Within RPBE, a Si dangling bond (backed by two O and one Si) near the interface of SiO2 on Si0.75Ge0.25(110) strained to Si (1.4 Å into the amorphous SiO2 from interface 1, total charge 0, reaction: Si-H + H2O → Si-OH + H2) (remark: one path at one site in one model; the products have a lower arrangement; not checked against measurements) is found to have a reverse barrier of 1.44 eV and a reaction energy (final less initial state) of 0.22 eV.
V_O near an interface of HfO2/SiO2/Si(001) (0.1 Å into the amorphous HfO2 from interface 2, the first interface of SiO2 with HfO2, total charge +1, reaction: H in the O vacancy → the vacancy + H on a nearby anion) was studied in HSE06 hybrid DFT (remark: one path at one site in one model; the products have a lower arrangement; not checked against measurements), where its reverse barrier equals 0.56 eV and its reaction energy (final less initial state) equals 1.31 eV.
Within r2SCAN+rVV10, the etch step (*Si)2(*SiH)SiH + HF(g) + NH3(g) → (*Si)2(*SiH)SiF + H2(g) + NH3(g) (HF replacing H, with NH3 as the proton's relay) on Si(100)-(2×1):H with one H on each dimer atom (1.18 nm² surface cell) (remark: this method missed its lab check on barriers; a barrierless path may exist; a higher saddle may lie on the way; the saddle covers only a later part of the step; the saddle covers only part of the step) is found to have a reverse barrier (from the adsorbed products) of 0.96 eV.
Within RPBE, an O vacancy near the interface of amorphous SiO2 on amorphous InGaZnO4 (model 2) (1.2 Å into the amorphous InGaZnO4 from interface 1, total charge 0, reaction: the O vacancy + H2 → 2 H on its cations) (remark: one path at one site in one model; the products have a lower arrangement; not checked against measurements) is found to have a reverse barrier of 0.46 eV and a reaction energy (final less initial state) of 0.56 eV.
The etch step (*O)2SiF2 + HCl(g) + H2O(g) → (*O)SiClF2 + *OH + H2O(g) (HCl breaking the Si-O back bond, with H2O as the proton's relay) on hydroxylated α-quartz SiO2(0001) (9.7 geminal silanols/nm²) (1.44 nm² surface cell) was studied in HSE06-D3(BJ)//r2SCAN+rVV10 (remark: r2SCAN+rVV10 missed its lab check on barriers; a higher saddle may lie on the way; the saddle covers only a later part of the step; the saddle covers only part of the step), where its reverse barrier (from the adsorbed products) equals 0.52 eV.
The reaction BH3(g) → BH2* + H* (dissociative adsorption; BH2 goes to the Ge atom and H to the Si atom) at the two atoms of one dimer (bare Si and bare Ge) on clean Si(001)-2×1 (2.36 nm² cell) was studied in HSE06-D3(BJ)//r2SCAN+rVV10 (remark: r2SCAN+rVV10 missed its lab check on barriers; other bonds change too), where its reverse barrier equals 0.20 eV.
The etch step (*NH)(*O)SiF2 + HCl(g) → (*O)SiClF2···*NH2 (HCl adding across the Si-N back bond; once the site has reacted with 1 HF) on amorphous Si2N2O surface with 1.7 NH2/nm², 3.4 OH/nm² and 3.4 NH/nm² (1.18 nm² cell, at the silicon atom that initially has bonds of 1.58 and 1.60 Å to fluorine, 1.62 Å to oxygen and 1.68 Å to nitrogen) was studied in r2SCAN+rVV10 (remark: this method missed its lab check on barriers; a higher saddle may lie on the way; a lower path may exist; its edge-sharing tetrahedra may be unusually reactive; one patch of a glass that a learned potential made; one site of one small amorphous model; other bonds change too; the saddle covers only a later part of the step; the saddle covers only part of the step; the surface is metastable, as it has a lower form), where its reverse barrier equals 0.20 eV.
The reaction O-H* + BCl3 → O-BCl2* + HCl (first ligand exchange) on hydroxylated α-Al2O3(0001), with 15.3 bridging OH per nm² (1.37 nm² cell) was studied in HSE06-D3(BJ)//r2SCAN+rVV10 (remark: r2SCAN+rVV10 missed its lab check on barriers; other bonds change too), where its reverse barrier (from the adsorbed products) equals 0.24 eV and its overall barrier (largest rise from any state to a later one, desorption included) equals 0.85 eV.
a Si DB with three C nearest neighbours near the interface of SiO2/4H-SiC, polar faces (0.8 Å into the 4H-SiC from interface 1, the Si face, (0001), of 4H-SiC against SiO2, total charge 0, reaction: Si-Cl + H2O → Si-OH + HCl) was studied in r2SCAN meta-GGA (remark: one path at one site in one model; an end point may not be fully relaxed; the path dips below its end; not checked against measurements), where its reverse barrier equals 1.80 eV and its reaction energy (final less initial state) equals -0.28 eV.
Within r2SCAN meta-GGA, vacant O site near the boundary between non-crystalline HfO2 and non-crystalline In2O3 (0.3 Å into the amorphous In2O3 from interface 2, total charge 0, reaction: the O vacancy + H2 → 2 H on its cations) (remark: one path at one site in one model; an end point may not be fully relaxed; not checked against measurements) is found to have a reverse barrier of 0.77 eV.
Within r2SCAN meta-GGA, an O vacancy near the interface of amorphous Al2O3 on amorphous InGa3Zn2O8 (0.4 Å into the amorphous Al2O3 from interface 2, total charge +1, reaction: H in the O vacancy → the vacancy + H on a nearby anion) (remark: one path at one site in one model; the products have a lower arrangement; not checked against measurements) is found to have a reverse barrier of 0.28 eV and a reaction energy (final less initial state) of 1.49 eV.
Within RPBE//r2SCAN+rVV10, the etch step (*N)2SiF2 + H2(g) → (*N)SiHF2 + *NH (H2 breaking the Si-N back bond; once the site has reacted with 1 HF; the site also has a dative bond to *NH2) on β-Si3N4(0001) with 6.0 NH2 and 6.0 NH per nm² (1.50 nm² cell) (remark: r2SCAN+rVV10 missed its lab check on barriers; other bonds change too) is found to have a reverse barrier of 1.94 eV.
Within HSE06-D3(BJ)//r2SCAN+rVV10, the etch step *Ga + *OH + HCl(g) → *Ga-Cl + H2O(g) (HCl turning OH into H2O) on (0001)-oriented GaN whose top Ga sites are 75% OH-covered and otherwise H2O-covered (1.05 nm² surface cell) (remark: not checked against measurements; a higher saddle may lie on the way; other bonds change too; the polar slab has an unscreened field; the saddle covers only a later part of the step; the saddle covers only part of the step; the saddle may be that of another motion; the surface is metastable, as it has a lower form) is found to have a reverse barrier (from the adsorbed products) of 0.17 eV.
Within LC-ωPBE, an N(Si)2(Ga) dangling-bond defect near the interfaces of Si3N4 with the polar faces of GaN (1.1 Å into the amorphous Si3N4 from interface 1, the Ga face, (0001), of GaN against Si3N4, total charge 0, reaction: N• + H2 → N-H + H) (remark: one path at one site in one model; the released atom ends up bonded, not free; an end point may not be fully relaxed; more than one step, with one saddle converged; the path dips below its end; the products have a lower arrangement; not checked against measurements) is found to have a reverse barrier of 1.31 eV.
a near-interface Ga dangling bond backed by three N, SiO2 on the polar faces of Al0.25Ga0.75N (0.6 Å into the Al0.25Ga0.75N from interface 1, the metal face, (0001), of Al0.25Ga0.75N against SiO2, total charge 0, reaction: Ga• + HF → Ga-F + H) was studied in LC-ωPBE (remark: one path at one site in one model; the released atom ends up bonded, not free; an end point may not be fully relaxed; more than one step, with one saddle converged; the path dips below its end; no saddle lies above both ends; not checked against measurements), where its reverse barrier equals 1.15 eV.
Within HSE06 hybrid DFT, V_O near the Al2O3/GaN(0001) interface (2.7 Å into the amorphous Al2O3 from interface 1, the Ga face, (0001), of GaN against Al2O3, total charge 0, reaction: the O vacancy + H2 → 2 H on its cations) (remark: one path at one site in one model; not checked against measurements) is found to have a reverse barrier of 1.69 eV.
The reaction BH3(g) → BH2* + H* (dissociative adsorption) at the two atoms of one dimer (bare Ge and bare Ge) on clean Ge(001)-2×1, strained by −1.5% in its plane (2.48 nm² cell) was studied in RPBE//r2SCAN+rVV10 (remark: r2SCAN+rVV10 missed its lab check on barriers; other bonds change too), where its reverse barrier equals 0.17 eV.
The etch step *AlF2 + HCl(g) → *AlF2-Cl + H (on 1 N) (HCl splitting its H-Cl bond) on AlN(0001), with three F for every four top Al atoms (1.00 nm² surface cell) was studied in r2SCAN+rVV10 (remark: not checked against measurements; a higher saddle may lie on the way; a lower path may exist; other bonds change too; the polar slab has an unscreened field; the product isn't quite the equation's; the saddle covers only a later part of the step; the saddle covers only part of the step), where its reverse barrier equals 0.86 eV.
Within HISS, an O vacancy near the interface of Al2O3 on cation-terminated In0.5Ga0.5As(001) (0.1 Å into the In0.5Ga0.5As from interface 1, the upper cation-terminated (001) face of In0.5Ga0.5As against Al2O3, total charge +2, reaction: H in the O vacancy + H on a nearby anion → the vacancy + H2) (remark: one path at one site in one model; the products have a lower arrangement; not checked against measurements) is found to have a reverse barrier of 0.21 eV and a reaction energy (final less initial state) of 1.46 eV.
normal In-O bond near the interface of a-Al2O3 on a-InGaZnO4 (3.3 Å into the amorphous InGaZnO4 from interface 2, total charge 0, reaction: In-O + HF → In-F + H-O) was studied in r2SCAN meta-GGA (remark: one path at one site in one model; more than one step, with one saddle converged; not checked against measurements), where its reverse barrier equals 0.74 eV.
a regular O atom near the interface of amorphous HfO2 on amorphous In3GaZn2O8 (2.0 Å into the amorphous HfO2 from interface 1, total charge +1, reaction: O-H → H on another O, sought towards the channel's middle) was studied in HSE06 hybrid DFT (remark: one path at one site in one model; a higher saddle may be missing; more than one step, with one saddle converged; the end differs between HSE06 and r2SCAN; not checked against measurements), where its reverse barrier equals 0.67 eV.
The reaction F* + H* → HF(g) (recombinative desorption) at two neighbouring atoms of a step's edge (C-F and C-H) on bilayer-stepped 4H-SiC(0001), otherwise H-saturated (2.62 nm² surface cell) was studied in RPBE//r2SCAN+rVV10 (remark: r2SCAN+rVV10 missed its lab check on barriers; a higher saddle may lie on the way; a spin crossing wasn't calculated; its electronic state is in doubt; other bonds change too; the surface rearranged as it relaxed), where its reverse barrier (from the adsorbed products) equals 0.71 eV.
The etch step *HfF2 + HF(g) → *HfF2-F + H (on 1 O) (HF splitting its H-F bond; once the site has reacted with 2 HF) on bare monoclinic HfO2(001) (1.06 nm² cell) was studied in HSE06-D3(BJ)//r2SCAN+rVV10 (remark: not checked against measurements; a barrierless path may exist; a higher saddle may lie on the way; a lower path may exist; the product is barely a minimum; the saddle covers only a later part of the step; the saddle covers only part of the step; the saddle may be that of another motion; the surface is metastable, as it has a lower form), where its reverse barrier equals 0.00 eV.
a Si dangling bond (backed by three O) near the interface of SiO2 on Si(001) (3.1 Å into the amorphous SiO2 from interface 1, total charge 0, reaction: Si• + H2 → Si-H + H) was studied in HISS (remark: one path at one site in one model; the products have a lower arrangement; the same calculation in HSE06 missed its lab check), where its reverse barrier equals 0.29 eV and its reaction energy (final less initial state) equals 0.20 eV.
•Si≡(Ge,O,Si) dangling bond near the interface of the HfO2/SiO2/Si0.75Ge0.25(001) stack with the Si0.75Ge0.25 strained to Si (0.6 Å into the Si0.75Ge0.25 from interface 1, the upper (001) face of Si0.75Ge0.25 against SiO2, total charge -1, reaction: Si-H + H in a bond of the channel → bare Si + H2) was studied in r2SCAN meta-GGA (remark: one path at one site in one model; the bonds that change differ from those named; an end point may not be fully relaxed; more than one step, with one saddle converged; the path dips below its end; the same calculation in HSE06 missed its lab check), where its reverse barrier equals 1.12 eV.
The etch step CCl4(g) → CCl3 (on 1 Ru) + Cl (on 1 Ru), where the CCl3 is held only through its Cl, with no bond from its C to the surface (CCl4 breaking its C-Cl bond) on bare RuAl(110) (1.00 nm² cell) was studied in r2SCAN+rVV10 (remark: not checked against measurements; a far lower form of the product probably exists; its electronic state is in doubt; r2SCAN+rVV10's magnetism here may be an artefact; the product is barely a minimum), where its reverse barrier equals 0.03 eV.
an As dangling bond (backed by three Ga) near the interface of HfO2 on GaAs(110) (1.3 Å into the GaAs from interface 1, the upper (110) face of GaAs against HfO2, total charge 0, reaction: As• + H2 → As-H + H) was studied in LC-ωPBE (remark: one path at one site in one model; the released atom ends up bonded, not free; an end point may not be fully relaxed; not checked against measurements), where its reverse barrier equals 0.19 eV.
missing O atom near the interface of a Si4O5N2 film on Si(001) (0.3 Å into the amorphous Si4O5N2 from interface 1, total charge 0, reaction: Si-Si + H2O → Si-OH + H-Si) was studied in HSE06 hybrid DFT (remark: one path at one site in one model; an end point may not be fully relaxed; more than one step, with one saddle converged; the path dips below its end; not checked against measurements), where its reverse barrier equals 0.86 eV.
Ge_2O≡Ge dangling bond near the Ge(001)/GeO2 interface (0.9 Å into the Ge from interface 1, total charge 0, reaction: Ge-H + H′2 → Ge-H′ + HH′) was studied in r2SCAN meta-GGA (remark: one path at one site in one model; an end point may not be fully relaxed; more than one step, with one saddle converged; the path dips below its end; not checked against measurements), where its reverse barrier equals 2.67 eV.
vacant O site near the boundary between non-crystalline HfO2 and non-crystalline InGaZn4O7 (2.9 Å into the amorphous InGaZn4O7 from interface 2, total charge 0, reaction: the O vacancy + H2 → 2 H on its cations) was studied in r2SCAN meta-GGA (remark: one path at one site in one model; not checked against measurements), where its reverse barrier equals 1.42 eV.
an O vacancy close to the SiO2/GaN interface for the two polar orientations of GaN (0.7 Å into the amorphous SiO2 from interface 1, the Ga face, (0001), of GaN against SiO2, total charge +2, reaction: H in the O vacancy + H on a nearby anion → the vacancy + H2) was studied in r2SCAN meta-GGA (remark: one path at one site in one model; not checked against measurements), where its reverse barrier equals 0.99 eV.
Within rev-vdW-DF2//r2SCAN+rVV10, the etch step *NbBr + *Br → NbBr2(g) (the Nb is an adatom, and takes Br from the terrace) on Nb(110) with a terrace Br coverage of 0.8 nm⁻² (1.23 nm² surface cell) (remark: not checked against measurements) is found to have a reverse barrier (from the adsorbed products) of 0.30 eV.